{"formula": "silicon-I", "case": "substitutional zinc (Zn_Si), charge 0, spin 1, about C3v symmetry, nucleus: Si with 4 Si at 2.33 to 2.36 Å, 3.95 Å from the atom with the most spin, mean of 3 alike", "xc": "PBEsol on HSE06 geometries", "remark": "the ground state is unsure; sensitive to the k-mesh; the isotropic part lacks core polarization", "isotropic HFCC of ²⁹Si [MHz]": 1.53, "²⁹Si anisotropic HFCC A_aniso (A∥ = A_iso + 2A_aniso) [MHz]": -0.67}
{"formula": "4H-silicon carbide", "case": "magnesium dopant on a silicon site (Mg_Si), 4H polytype, charge -1, spin 1/2, on the quasi-cubic site of Si, about Cs symmetry, nucleus: Si with 4 C at 1.86 to 1.89 Å, 1.86 Å from the atom with the most spin", "xc": "PBEsol on HSE06 geometries", "remark": "a mean over unlike nuclei or directions; the isotropic part lacks core polarization", "isotropic HFCC of ²⁹Si [MHz]": 15.7, "²⁹Si anisotropic HFCC A_aniso (A∥ = A_iso + 2A_aniso) [MHz]": 0.10}